Simulation summary

optB88-vdW//r2SCAN+rVV10 gives the reaction BuSH → SBu* + H* (by S-H scission; BuSH = butanethiol) on Cu (100), bare (in-plane cell area 1.01 nm²) (remark: r2SCAN+rVV10 missed its lab check on barriers) an activation barrier relative to the adsorbed state of 0.48 eV and a transition-state energy referenced to the reactants at infinite separation of -0.60 eV. RPBE//r2SCAN+rVV10 gives the reaction Cl* + H* → HCl(g) (recombinative desorption) at the two atoms of one dimer (Si-Cl and Ge-H) on Si(001)-(2×1):Cl surface, apart from the reacting sites (in-plane supercell area 2.36 nm²) (remark: r2SCAN+rVV10 missed its lab check on barriers) a ΔE‡ of 1.89 eV, a reverse barrier from the adsorbed products of 0.15 eV and a max(E_j − E_i) over all states i and later states j of the reaction path, including the desorbed state of 1.89 eV. RPBE//r2SCAN+rVV10 predicts that the reaction Ge2H6(g) → Ge2H5* + H* (dissociative adsorption) at the two atoms of one dimer (bare Ge and bare Ge) on Ge(001)-(2×1):H surface, apart from the reacting sites (in-plane supercell area 2.56 nm²) (remark: r2SCAN+rVV10 missed its lab check on barriers) has an E_a from the adsorbed state of 0.39 eV, an apparent barrier referenced to separated reactants of 0.64 eV, a reverse activation energy of 1.61 eV and an overall barrier height, largest energy difference between any state and a later, higher one of 0.64 eV. optB88-vdW//r2SCAN+rVV10 gives the reaction aniline → NHPh* + H* (by N-H scission) on Pt (111), bare (in-plane cell area 1.07 nm²) (remark: r2SCAN+rVV10 missed its lab check on barriers; its electronic state is in doubt) an activation barrier relative to the adsorbed state of 1.14 eV and a transition-state energy referenced to the reactants at infinite separation of -0.86 eV. rev-vdW-DF2//r2SCAN+rVV10 predicts that the reaction AsH3(g) + H* → AsH2* + H2(g) (exchange with a surface group; the molecule's H atom bonds to the surface group's H atom, and the rest of the molecule stays on the surface) at a surface P atom on H-terminated In0.5Ga0.5P(001)-(2×2) (one H atom per surface dimer, 1.28 nm² supercell) (remark: not checked against measurements; one random arrangement of the alloy) has an E_a from the adsorbed state of 1.22 eV, an apparent barrier referenced to separated reactants of 0.93 eV, a reverse barrier from the adsorbed products of 0.69 eV and a max(E_j − E_i) over all states i and later states j of the reaction path, including the desorbed state of 1.22 eV. HSE06-D3(BJ)//r2SCAN+rVV10 gives the reaction OH* + EtOH → OEt* + H2O (EtOH = ethanol) on methylated a-SiO2 (SiOCH model) with 2.8 Si-CH3 and 1.4 OH per nm² (in-plane cell area 1.45 nm²) (remark: r2SCAN+rVV10 missed its lab check on barriers; one patch of a glass that a learned potential made; the slab may have a lower form) an activation barrier relative to the adsorbed state of 1.33 eV and a transition-state energy referenced to the reactants at infinite separation of 0.55 eV. rev-vdW-DF2//r2SCAN+rVV10 gives the reaction N-H* + RuO4 → N-RuO3(OH)* on AlN(0001) slab in which three of every four top aluminum atoms carry NH2 and the fourth carries NH3 (in-plane cell area 1.00 nm²) (remark: r2SCAN+rVV10 missed its lab check on barriers; the polar slab has an unscreened field) an activation barrier relative to the adsorbed state of 2.09 eV and a transition-state energy referenced to the reactants at infinite separation of 1.70 eV. rev-vdW-DF2//r2SCAN+rVV10 predicts that the reaction Sb (second layer) + Ge (top layer) → Sb (top layer) + Ge (second layer) (direct exchange between the top two layers; the two bonded atoms swap places directly, with no adatom or vacancy to help) on clean Si(001)-(2×1) with a top layer of Ge (in-plane supercell area 2.36 nm²) (remark: not checked against measurements; its electronic state is in doubt) has a ΔE‡ of 0.82 eV, a reverse activation energy of 1.34 eV and an overall barrier height, largest energy difference between any state and a later, higher one of 0.90 eV. rev-vdW-DF2//r2SCAN+rVV10 predicts that the reaction Cl* + H* → HCl(g) (recombinative desorption) at neighbouring atoms of two dimers in one row (Ge-Cl and Ge-H) on otherwise hydrogen-passivated Ge(001)(2×1) with one arsenic atom incorporated as the first atom's intradimer neighbour (hydrogen-free arsenic atom, 2.56 nm² lateral cell) (remark: r2SCAN+rVV10 missed its lab check on barriers; no saddle was found) has a ΔE‡ of 1.85 eV. optB88-vdW//r2SCAN+rVV10 gives the reaction C4H7O* → C3H7* + CO* at a full inhibitor layer of butanoic acid (bound by nPrCOOH → C4H7O* + O* + ½ H2; 3.9 per nm²) on Mo (110), bare (in-plane cell area 1.54 nm²) (remark: r2SCAN+rVV10 missed its lab check on layers' densities and losses) an energy barrier to reaction of 1.40 eV. rev-vdW-DF2//r2SCAN+rVV10 predicts that the reaction AsH3(g) → AsH2* + H* (dissociative adsorption) at neighbouring atoms of two dimers in one row (bare Si and bare Si) on clean Si(001)-(2×1) (in-plane supercell area 2.36 nm²) (remark: r2SCAN+rVV10 missed its lab check on barriers; a state with two lone dangling bonds may have a lower, spin-polarized form) has an E_a from the adsorbed state of 0.25 eV, an apparent barrier referenced to separated reactants of -0.60 eV and a reverse activation energy of 1.37 eV. optB88-vdW//r2SCAN+rVV10 gives the reaction O-H* + AlMe3 → O-AlMe2* + CH4 (AlMe3 = trimethylaluminium) on OH-covered Cu2O(100) (5.6 bridging OH per nm²), a model for native Cu oxide (in-plane cell area 1.43 nm²) (remark: r2SCAN+rVV10 missed its lab check on barriers) an activation barrier relative to the adsorbed state of 0.48 eV and a transition-state energy referenced to the reactants at infinite separation of -0.83 eV. r2SCAN+rVV10 gives the reaction MoCl4* → MoCl3* + Cl* (further dissociation; following MoCl5 → MoCl4* + Cl*; the grafted Mo is bonded to one Ru of the surface) on bare Ru(0001) facet (in-plane supercell area 1.01 nm²) (remark: not checked against measurements) a ΔE‡ of 0.24 eV. HSE06-D3(BJ)//r2SCAN+rVV10 predicts that the reaction Hf(NMe2)4 → Hf(NMe2)3* + NMe2* (Hf(NMe2)4 = tetrakis(dimethylamido)hafnium) on amorphous MoO3 with 4.1 OH per nm² (a model of molybdenum's native oxide) (1.46 nm² cell) (remark: r2SCAN+rVV10 missed its lab check on barriers; an electron probably moves on adsorption; from a constrained structure, not a true saddle; one patch of a glass that a learned potential made) has an activation barrier relative to the adsorbed state of 1.35 eV. r2SCAN on r2SCAN+rVV10 geometries predicts that the reaction Si-CH3 + NH3 → Si-NH2 + CH4 of one molecule with one Si-CH3 bond in Si27C18O45H54 model of organosilicate glass (SiCOH) with a methyl-to-silicon ratio of 2:3 (at the bond with the lowest TS energy found) (remark: barely checked against measurements; the glass is a bond-switching model; probably about 0.2 eV too low, to judge by coupled cluster on molecules) has a transition-state energy above the molecule's lowest state beside the bond of 1.47 eV. r2SCAN+rVV10 gives the reaction HfCp2Cl2 → HfC10H8Cl* + H* + H* + Cl* (in which further bonds part too; HfCp2Cl2 = dichlorobis(cyclopentadienyl)hafnium) on W (110), bare (in-plane cell area 1.13 nm²) (remark: this method missed its lab check on barriers; other bonds change too; the adsorbed molecule has a nearly broken bond; the saddle covers only part of the step; the saddle may be that of another motion) an activation barrier relative to the adsorbed state of 0.01 eV. r2SCAN+rVV10 gives the reaction Zr-O + H2O → Zr-OH + H-O of one molecule with one Zr-O bond in amorphous phase of Zr2Al2O7 (attack on Zr bonded to 8 O, cleaving one typical 2.06 Å bond to O that links 3 Zr, at 111° and 121° to that bond) (remark: barely checked against measurements; a learned potential made the glass; other bonds change too; probably about 0.2 eV too low, to judge by coupled cluster on molecules; the search is unsure in glasses with a metal; the highest of 2 saddles; includes the molecule's move from another atom, where it may react more easily; the attacked bond doesn't fully break; a higher saddle may lie on the way) a transition-state energy above the molecule's lowest state beside the bond of 1.22 eV. rev-vdW-DF2//r2SCAN+rVV10 predicts that the reaction HfCpCl3 → Hf(C5H5)Cl2* + Cl* (HfCpCl3 = trichloro(cyclopentadienyl)hafnium) on a-Ta2O5 (4.7 OH/nm²) (in-plane cell area 1.27 nm²) (remark: r2SCAN+rVV10 missed its lab check on barriers; includes a surface proton's move; one patch of a glass that a learned potential made; the saddle may be that of another motion; the slab has a lower form) has an activation barrier relative to the adsorbed state of 1.03 eV. HSE06-D3(BJ)//r2SCAN+rVV10 predicts that the reaction OH* + CF3C2H4SH → C3H4F3S* + H2O on a-HfO2 (6.7 OH/nm²) (in-plane cell area 1.19 nm²) (remark: r2SCAN+rVV10 missed its lab check on barriers; one patch of a glass that a learned potential made) has an activation barrier relative to the adsorbed state of 0.15 eV and a transition-state energy referenced to the reactants at infinite separation of -0.99 eV. HSE06-D3(BJ)//r2SCAN+rVV10 predicts that the reaction O-H* + MoOF4 → O-MoOF3* + HF on a-TiO2 (4.1 OH/nm²) (in-plane cell area 1.46 nm²) (remark: r2SCAN+rVV10 missed its lab check on barriers; one patch of a glass that a learned potential made) has an activation barrier relative to the adsorbed state of 0.59 eV and a transition-state energy referenced to the reactants at infinite separation of -0.79 eV. r2SCAN+rVV10 gives the etch step XeF2(g) → F (on 1 W) + XeF (on 3 W) (XeF2 breaking its Xe-F bond) on bare WC(0001), ending in W (0.88 nm² slab cell) (remark: not checked against measurements; no saddle was found) a forward activation energy, relative to the initial state (IS) of 0.00 eV. RPBE//r2SCAN+rVV10 predicts that the etch step *TiCl + *Cl → TiCl2(g) (the Ti is an adatom, and takes Cl from the terrace) on (0001) surface of titanium carrying 3.4 Cl per nm² on the terrace (1.19 nm² slab cell) (remark: not checked against measurements; its electronic state is in doubt; r2SCAN+rVV10's magnetism here may be an artefact) has a kinetic barrier of 0.14 eV and a reverse barrier from the adsorbed products of 0.21 eV. RPBE//r2SCAN+rVV10 predicts that the reaction O-H* + HfCp2Cl2 → O-Hf(C5H5)2Cl* + HCl (HfCp2Cl2 = dichlorobis(cyclopentadienyl)hafnium) on TiN(111), with a full layer of O in the places of the next N, and H on one O in three (0.93 nm² cell) (remark: r2SCAN+rVV10 missed its lab check on barriers; a lower path may exist) has an activation barrier relative to the adsorbed state of 2.32 eV and a transition-state energy referenced to the reactants at infinite separation of 2.45 eV. HSE06-D3(BJ)//r2SCAN+rVV10 gives the reaction O-H* + HfCl4 → O-HfCl3* + HCl (first ligand exchange) on hydroxylated (111) surface of MgO with 13.1 bridging OH nm⁻² (in-plane supercell area 0.91 nm²) (remark: r2SCAN+rVV10 missed its lab check on barriers) an E_a from the adsorbed state of 0.55 eV, an apparent barrier referenced to separated reactants of -2.41 eV and a reverse barrier from the adsorbed products of 0.48 eV.